Within AM05, hexagonal tantalum disilicide is found to have a density of states within about 0.4 eV of the Fermi energy of 0.311 states/eV per atom.
Cu5Si2S7 [C2] was studied in hybrid DFT (HSE06), where its density of states within about 0.4 eV of the Fermi energy equals 0.331 states/eV per atom.
Within OFR2, Hf3Zr3PdSb2 [P31m] is found to have a density of states within about 0.4 eV of the Fermi energy of 0.671 states/eV per atom.
Within DFT (r2SCAN), Zr3TiTa6Si8 [P1] is found to have a density of states within about 0.4 eV of the Fermi energy of 0.347 states/eV per atom and a formation energy referenced to the P21/c phases of Ti2Ta3Si4 and Zr2Ta3Si4 of 2.747 meV atom⁻¹.
Within DFT (r2SCAN), Ir2PdSi2 [P4/mbm] is found to have a density of states within about 0.4 eV of the Fermi energy of 0.321 states/eV per atom.
Within r²SCAN+SOC, a neutral vacancy on the aluminum sublattice in TiPt2Al [P4/mmm] (32-atom cell) is found to have a density of states within about 0.4 eV of the Fermi energy of 0.622 states/eV per atom.
A molybdenum dopant on a tungsten site (10-fold site) in WAl4 [Cm] (1 in 6) was studied in GAM, where its density of states within about 0.4 eV of the Fermi energy equals 0.343 states/eV per atom.
Within HSEsol, a rhenium dopant on a gold site in NbAu2 [P6/mmm] (5.56% Re) is found to have a density of states within about 0.4 eV of the Fermi energy of 0.334 states/eV per atom.
Within DFT (r2SCAN), a silver dopant on a platinum site in Pt2Sn3 [P63/mmc] (25% Ag) is found to have a density of states within about 0.4 eV of the Fermi energy of 0.329 states/eV per atom.
Within DFT (PBEsol), a manganese dopant on an iron site in FeRh2Pt9 [P4/mmm] (1 in 4) is found to have a density of states within about 0.4 eV of the Fermi energy of 1.322 states/eV per atom, a DOS spin polarization near EF of -1.19 %, a M_tot per cell of 17.61 μ_B and a highest spin moment of any atom of 3.720 μ_B.
A neutral Ga vacancy (11-fold site) in Mn3Ga4 [R-3m] (28-atom cell) was studied in hybrid DFT (HSE06), where its density of states within about 0.4 eV of the Fermi energy equals 0.352 states/eV per atom, its DOS spin polarization near EF equals -23.05 %, its M_tot per cell equals 42.82 μ_B and its highest spin moment of any atom equals 3.872 μ_B.
An iron dopant on an aluminum site (next to 6 Al, 3 Co, 4 Rh and 1 Ru) in RuRh2Co2Al5 [Cm] (1 in 15) was studied in DFT (r2SCAN), where its density of states within about 0.4 eV of the Fermi energy equals 0.246 states/eV per atom, its DOS spin polarization near EF equals 3.21 %, its M_tot per cell equals 5.226 μ_B and its highest spin moment of any atom equals 3.289 μ_B.